Within PBEsol on rescaled r2SCAN geometries, (100) cleavage through a layer of substitutional Sn on Mo sites in Mo (Im$\bar{3}$m, No. 229) (Sn areal density 2.52 nm⁻², i.e. 1 per 4 in-plane primitive cells, uncharged cell, interlayer spacing 1.58 Å at the cut) (remark: not checked against measurements; may be of another magnetic state) is found to have a relaxed work of separation (both faces together) of 5.88 J/m².